First-principles data

compound; symmetry; system; theory; remark; result
Zr₃Ru₂Si₄; C2/m, No. 12; -; r2SCAN meta-GGA; -; mean distance from the Ru site to its 4 nearest neighbours 2.360 Å
TaW₂Se₄Te₂; P3m1, No. 156; -; rVV10; -; formation energy -0.32 eV per atom
Ba2NbO4; I4/mmm; -; DFT-LDA; -; density of states within about 0.2 eV of the Fermi level 0.358 states/eV per atom
NbV2Si; Ama2; -0.5% biaxial strain in the (100) plane; r²SCAN+SOC; -; volume 14.0 Å³ per atom
PdPt₂CoGe₂; P6̄m2, No. 187; -; r2SCAN meta-GGA; -; volume 14.1 Å³ per atom
Ti₂N₂Se; P3̄m1, No. 164; -; r²SCAN+D3(BJ); -; volume 12.6 Å³ per atom
InAu₂Sb; P4/mmm, No. 123; [100] axis strained uniaxially by +0.5%; DFT-LDA; doubtful: the k-mesh, or the interpolation on it, may be too coarse; "energy relative to the unstrained cell 0.062 meV/atom; uniaxial stress, positive in tension 0.047 GPa"
Ge₂Si₁₁C; Imm2, No. 44; same cell size and shape as Sn₂Si₁₁C; r2SCAN meta-GGA; -; "mean distance to the nearest neighbour 2.340 Å; mean distance from the Ge site to its 4 nearest neighbours 2.415 Å"
Hf4Zn2Cd5; P2/m; on the lattice of Hf4Zn2In5; HISS; -; theoretical band gap 0.00 eV
TiZrS2Se2; P-3m1; -; SCAN+rVV10; -; formation energy -1.49 eV per atom
SiGe₃; P4̄m2, No. 115; -; mBEEF; -; formation energy 0.01 eV per atom
BeTe; F-43m; -0.8% biaxial strain in the (111) plane; r2SCAN meta-GGA; -; "hole mass (harmonic mean over directions) 0.287 m_e; energy relative to the unstrained cell 1.325 meV/atom; mean in-plane stress, positive in tension -1.193 GPa"